[DFT (PBEsol)] Sc-doped tetragonal (P42/nmc) ZrO2 with Sc on 12.5% of cation sites and compensating vacancies on 3.12% of O sites, fully relaxed Zr28Sc4O62 supercell, one special quasi-random structure (remark: the same calculation in r2SCAN+rVV10 missed its lab check; the polar phase is strongly distorted): energy referenced to the polar Pca21 structure = -11.8 meV per formula unit
[r2SCAN+rVV10] a free-standing (001) film of 5 cation layers cut from monoclinic (P21/c) ZrO2, bare (remark: the same calculation in HSE06 missed its lab check; the k-mesh can miss a band edge): depth of the bulk valence band maximum below the average of the two surface vacuum levels = 7.62 eV
[r2SCAN-D4//ωB97X-D3(BJ)] gaseous IrI3⁻, doublet, anion of: iridium triiodide (remark: a ground state's spin is unsure): ΔE_el(doublet → quartet) = 0.00 eV
[TASK on r2SCAN geometries] Hf-doped InGaZnO4 (R3m, 11.1% of Zn sites substituted, 1.4×10²¹ cm⁻³), gallium and zinc occupying different crystal layers, neutral dopant superlattice, r2SCAN cell parameters of the undoped host, SOC excluded (remark: not checked against measurements): Fermi level position above the CBM = 1.767 eV